Computed values

We ran DFT-PBE on Co2Ni2SiGe (space group P-6m2) (at 4 GPa) and found that its V/N is 11 Å³/atom.